With DFT (PBEsol), we obtain for Sr3TiGeO7 (I4mm) (in the unit cell of Sr3TiSnO7) a conduction-band effective mass of 0.64 m_e.
With r2SCAN+D3(BJ), we obtain for β-gallium monosulfide a conduction-band effective mass of 0.45 m_e.
Calculations on Y2CrNiGe4 (Amm2) with DFT (r2SCAN) (remark: not the ground state) yield a total magnetic moment per atom of 0.49 μB per atom.
With PET-MAD-S 1.6 (machine-learned potential), we obtain for NaCdF3 (R3c) a mean atomic volume of 14.2 Å3/atom.
With WC, we obtain for Cu2NbVO6 (R3) (-1.5% [0001] uniaxial strain) (remark: doubtful) a hole eff. mass (directional harmonic avg.) of 2.804 m_e.
With optB86b-vdW, we obtain for TaSiGe (P3112) a calculated VBM–CBM gap of 0.00 eV. In the lab, TaSiGe (phase not stated) shows a band gap of 0 eV (metallic, no gap).
Calculations on Ni7Al (Fm-3m) with DFT (r2SCAN) yield an incompressibility of 203 GPa.
With WC, we obtain for HfIr3 (Pm-3m) (at 2 GPa) a density of states within about 0.2 eV of the Fermi energy of 0.702 states/eV per atom and an avg. Fermi velocity v_F of 4.998 10⁵ m/s.
Calculations on V3Mo13 (Amm2) with r2SCAN+SOC yield a density of states within about 0.4 eV of the Fermi energy of 0.533 states/eV per atom.
Calculations on WMoO5 (Pmma) with DFT (r2SCAN) yield a crystal density of 7.112 g/cm^3, an average nearest-neighbor distance of 1.897 Å, an a-axis lattice constant of 7.358 Å, a b of 3.775 Å, a lattice parameter c of 6.048 Å and a mean distance between the tungsten site and the 6 closest atoms of 1.927 Å.
With hybrid DFT (HSE06), we obtain for open-framework Si (Si24) (Cmcm) a conduction-band effective mass of 0.28 m_e. In the lab, Si (phase not stated) shows an electron mass of 0.19 m_e (smallest effective mass).
With DFT (r2SCAN), we obtain for Zr4Ga3Al (Pmm2) a calculated VBM–CBM gap of 0.00 eV.
Calculations on MoCr4Al (F-43m) with hybrid DFT (HSE06) yield a density of states within about 0.2 eV of the Fermi energy of 0.394 states/eV per atom.
With PET-MAD-S 1.6 (machine-learned potential), we obtain for Sr2CN2F2 (P-3m1) a mean atomic volume of 16.9 Å3/atom.
Calculations on Ge6Se5Te (C2/m) with DFT (r2SCAN) yield an a-axis lattice constant of 17.64 Å, a b of 3.982 Å, a lattice parameter c of 8.288 Å, a crystal density of 5.604 g/cm^3, an average nearest-neighbor distance of 2.679 Å and a lattice parameter β (conventional cell) of 102.8 degrees.
Calculations on Hg2ZnSeTe2 (P3m1) with DFT (r2SCAN) yield an a-axis lattice constant of 4.437 Å, a lattice parameter c of 10.98 Å, a crystal density of 7.102 g/cm^3 and an average nearest-neighbor distance of 2.696 Å.
Calculations on Ca3Mn2N4 (C2/m) (AFM, alternating (010) planes) with DFT (r2SCAN) yield a density of states within about 0.4 eV of the Fermi energy of 0.407 states/eV per atom and a maximum spin magnetic moment on a single atom of 2.409 μ_B.
With hybrid DFT (HSE06), we obtain for CdScPdNi (F-43m) a ΔH_f of -0.57 eV per atom.
Calculations on GaB2N2P (P3m1) with PET-OMAD-S (machine-learned potential) yield a single-crystal elastic constant C44 of 109.5 GPa, a Poisson's ratio (Voigt–Reuss–Hill average) of 0.285, a speed of sound (longitudinal, polycrystalline) of 8.898 km/s, an aggregate shear-wave velocity V_S of 4.876 km/s and a Θ_D (elastic) of 760.1 K.
Calculations on PdFe5B2 (Immm) (ferromagnetic order) with DFT (r2SCAN) yield a total magnetic moment per atom of 1.49 μB per atom.
Calculations on FeCo4Ga3 (Pmmm) with DFT (r2SCAN) (remark: doubtful) yield a mean atomic volume of 11.7 Å3/atom.
With PBEsol+D3(BJ), we obtain for Ca2Au5Al2 (P4/mmm) (remark: doubtful) a density of states within about 0.2 eV of the Fermi energy of 0.434 states/eV per atom.
Calculations on LaMn2SiGeC (P4mm) with PET-OMat-S (machine-learned potential) yield a single-crystal elastic constant C44 of 99.08 GPa, a Poisson's ratio (Voigt–Reuss–Hill average) of 0.227, a speed of sound (longitudinal, polycrystalline) of 6.235 km/s, an aggregate shear-wave velocity V_S of 3.704 km/s and a Θ_D (elastic) of 502.4 K.
Calculations on LiSb3O4Br2 (Amm2) (+2% equibiaxial strain in (100)) with DFT (r2SCAN) yield a calculated smallest valence-to-conduction band gap at the same k-point of 2.810 eV.
With hybrid DFT (HSE06), we obtain for Ca2ScNbO6 (Fm-3m) a calculated VBM–CBM gap of 4.34 eV.
Calculations on Hf3PdO (Cmcm) with hybrid DFT (HSE06) yield a mean atomic volume of 16.5 Å3/atom.
With DFT (LDA), we obtain for Sr3TiSiO7 (I4mm) (remark: doubtful: it includes the strain energy of another functional's geometry) a ΔH_f of -3.40 eV per atom.
Calculations on Pt2Al3 (P-3m1) with rev-vdW-DF2 yield a density of states within about 0.2 eV of the Fermi energy of 0.174 states/eV per atom.
Calculations on monoclinic Ga2S3 (Cc) (+1.12% shear strain between [001] and [010]) with DFT (LDA) yield a hole eff. mass (directional harmonic avg.) of 1.247 m_e.
With Hartree-Fock, we obtain for Sr6TeS4Se (C2/m) (at 0.5 GPa) a calculated smallest valence-to-conduction band gap at the same k-point of 9.073 eV.
With DFT (r2SCAN), we obtain for CdGePBi (I2_12_12_1) a ΔH_f of 0.06 eV per atom.
Calculations on C7H8N4S (P2_1) with RS-DDH yield a calculated VBM–CBM gap of 4.90 eV.